Calculated properties

Ta5Mo6Fe (Immm), element: Fe by r2SCAN, contact part → B_hf at Fe (Fermi contact term) 5.0 T
ScFeAl (Amm2), element: Fe by r2SCAN, contact part → B_hf at Fe (Fermi contact term) 10.5 T